HSE06 gives interstitial O in amorphous In-Zn oxide (In:Zn = 5:1) (mean over sites) (remark: a learned potential made the glass; not checked against measurements; it may sooner change its charge at most sites; a lower hop is often missed) a lowest single-hop barrier (charge -2, the spare oxide ion moves on) of 0.86 eV and a lowest single-hop barrier (charge 0, the O-O bond passes to another pair of O) of 1.52 eV.